Computed values

reaction Ru(cymene)(chd)* → Ru(cyclo[C(CH(CH2)(CH3))CHCHC(CH3)CHCH])(chd)* + H* on Ru(10-15) precovered with 5.9 O per nm², 1.69 nm² cell, chd: 1,3-cyclohexadiene, cymene: p-cymene | harmonic transition-state theory on rev-vdW-DF2 (remark: this method missed its lab check on clean surfaces' barriers; the layer rearranges into a higher form than its reference, and a lower one may exist; the search may have missed a lower arrangement of the layer; may be too fast, as any rise to the separated fragments isn't counted) | log10 of the reactive sticking coefficient at 300 °C, neglecting site blocking by the layer: 0.0
Cl dissociation step Mo((CH3)3CN)2Cl2* → Mo((CH3)3CN)2Cl* + Cl* on molybdenum(110) at an Al precoverage of 14.3 nm⁻², periodic surface cell of 1.75 square nanometres | harmonic transition-state theory on r2SCAN+rVV10//rev-vdW-DF2 (remark: the same calculation in rev-vdW-DF2 missed its lab check on clean surfaces' barriers; may be too fast, as any rise to the separated fragments isn't counted) | log₁₀ of the surface reaction probability per collision from the gas phase at 300 °C: 0.0
surface reaction H2O2(ads) → OOH(ads) + H(ads) on Cp-covered Ir(111) (1.9 Cp nm⁻²), periodic surface cell of 1.61 square nanometres | harmonic transition-state theory on optB88-vdW//rev-vdW-DF2 (remark: the same calculation in rev-vdW-DF2 missed its lab check on clean surfaces' barriers; the layer has a lower arrangement that the search missed; any barrier to entering the layer is left out) | log10 of the reactive sticking coefficient at 300 °C, neglecting site blocking by the layer: -0.2
reaction Rh(cod)(Cp)* → Rh(cyclo[CCHCHCHCH])(cod)* + H* on Rh(211) precovered with 7.3 CO per nm², 1.78 nm² cell, cod: 1,5-cyclooctadiene | harmonic transition-state theory on RPBE//rev-vdW-DF2 (remark: may be too fast, as any rise to the separated fragments isn't counted) | log10 of the reactive sticking coefficient at 300 °C, neglecting site blocking by the layer: -39.6